We ran RPA@r2SCAN on TaRhIr2 in P4/mmm and found that its formation energy is -0.70 eV/atom.
We ran rVV10 on H2HfSSe in C2/m and found that its formation energy is -0.87 eV/atom.
When GeRb2Se4Zn in I-42m is calculated with rSCAN, the formation energy is -0.94 eV/atom.
When GdMoN3 in Cmcm is calculated with mBEEF (remark: doubtful: it includes the strain energy of another functional's geometry), the formation energy is -0.99 eV/atom.
We ran BEEF-vdW on Ag2HgS3SeSn in Cm and found that its formation energy is -0.24 eV/atom.
When AlAs5In5Sb in P1 is calculated with r²SCAN, the formation energy is -0.22 eV/atom.
When Pt3S2Se4 in C2/m is calculated with r2SCAN+D3(BJ), the formation energy is -0.46 eV/atom.
We ran BLYP on La4In2O in I4/mmm and found that its formation energy is -1.14 eV/atom.
We ran AM05 on S5Ta2 in C2/c (remark: doubtful: it includes the strain energy of another functional's geometry) and found that its formation energy is -0.76 eV/atom.
When Cl6Cs2Po in Fm-3m is calculated with rMS-RPBEl, the formation energy is -1.36 eV/atom.
We ran RPA@r2SCAN on Mg5Pd in P-62m and found that its formation energy is -0.22 eV/atom.
We ran HSE on TiRuNiAl in F-43m (remark: doubtful: it includes the strain energy of another functional's geometry) and found that its formation energy is -0.80 eV/atom.
When AgCuTi in P6_3/mmc is calculated with optB88-vdW, the formation energy is 0.00 eV/atom.
We ran optPBE-vdW on barium dititanate in C2 and found that its formation energy is -3.37 eV/atom.
When Ag2LiSbTe4 in I-42m is calculated with HSE, the formation energy is -0.29 eV/atom.
We ran DFT-LDA on BaTaP2 in R-3m and found that its formation energy is -0.83 eV/atom.
We ran r²SCAN on Sr2NiAl in R3m and found that its formation energy is -0.17 eV/atom.
When Si4Ti3W3 in Amm2 is calculated with HSE (remark: doubtful: it includes the strain energy of another functional's geometry), the formation energy is -0.56 eV/atom.
When PRbZn in P6_3/mmc is calculated with GGA-PBEsol, the formation energy is -0.41 eV/atom.
We ran r²SCAN on As4Mo2TaW in Pmm2 and found that its formation energy is -0.26 eV/atom.
We ran GGA-PBEsol on CsNaHgF6 in P312 and found that its formation energy is -1.76 eV/atom.
We ran OFR2 on GaIn2NSb2 in P3m1 (remark: doubtful: it includes the strain energy of another functional's geometry) and found that its formation energy is 0.10 eV/atom.
We ran DFT-LDA on KSTl in P2_1/m and found that its formation energy is -0.81 eV/atom.
We ran GGA-PBEsol on Ba4Cu2AsP in P2/m and found that its formation energy is -0.44 eV/atom.